At the r2SCAN level, CaGa$_{9}$Y$_{2}$ (space group P4/mmm) shows a field gradient Vzz (Ca) of 0.33 ×10²¹ V/m², a field gradient's asymmetry (Ca) of 0.00, a quadrupole coupling size (Ca) of 0.326 MHz, a highest NQR line (Ca) of 0.070 MHz, a field gradient Vzz (Y) of -0.49 ×10²¹ V/m² and a field gradient's asymmetry (Y) of 0.00. At the r2SCAN+rVV10 level, Au$_{2}$Bi$_{2}$Ca$_{3}$ (space group Cmmm) shows a wavelength (dip in reflectance) of 460 nm and a reflectance (dip in reflectance) of 40 %. At the r2SCAN+U level, Ra2YCr3O8 (space group P4/mmm) shows a colour CIELAB (L*) of 50, a colour CIELAB (a*) of -2, a colour CIELAB (b*) of 1 and a colour CIELAB (C*) of 2. According to r2SCAN, Au$_{3}$Ti$_{2}$ (space group P4/nmm) has a states at the Fermi level per eV per atom of its element (Ti 3d) of 0.78 and a states at the Fermi level per eV per atom of its element (Au 5d) of 0.048. At the r2SCAN level, Rb2Sr2(CO3)3 (space group I213) shows a distance to the next valence band of 0.00 eV. At the r2SCAN level, Y2CuZn3Al4 (space group P-4m2) shows a states at the Fermi level of 0.32 per eV per atom. At the r2SCAN level, Ga$_{3}$Ir$_{2}$Y$_{2}$ (space group C2/m) shows a shear modulus of 49.5 GPa, a Young's modulus of 130 GPa, a Poisson ratio of 0.32, a density of 9.72 g/cm³, a hydrostatic bulk modulus of 111 GPa and a universal anisotropy index of 1.1. At the r2SCAN level, PS$_{2}$SbY$_{4}$ (space group P2/m) shows a permittivity at 633 nm (ε1) of 3.8 and a permittivity at 633 nm (ε2) of 4.3.